Simulation summary

Cr6ZnSi (P4/mmm, tetragonal); DFT (PBEsol) (remark: doubtful); B0 142 GPa
ZrMo2VSi4 (Pmm2, orthorhombic); AM05; electronic density of states near the Fermi level (within about 0.2 eV) 0.618 states/eV per atom
CaGe4O9 (C2, monoclinic), +1% equibiaxial strain in (010), other strain components zero; DFT (r2SCAN) (remark: without LO-TO splitting); highest-frequency Γ mode without LO–TO splitting 888 1/cm
Cu2FeBr4 (I-42m, tetragonal); r2SCAN+rVV10; cell volume per atom 25 Å^3/atom
WNbAs2P2 (Cm, monoclinic); PET-OMAD-S (machine-learned potential); cell volume per atom 16 Å^3/atom
La3SbAs2 (Immm, orthorhombic); DFT (r2SCAN); ΔHf -1.7 eV atom⁻¹
D019 Fe3Ga (P6_3/mmc, hexagonal), (10-10)-plane biaxial strain: -0.8%; DFT (r2SCAN); net magnetic moment μ 1.9 μB per atom
Hf2TaCu (P4/mmm); DFT (r2SCAN); in-plane ρ0 × λ (⊥ c) 8.495 10⁻¹⁶ Ω m²; bulk resistivity × MFP, c direction 18.56 10⁻¹⁶ Ω m²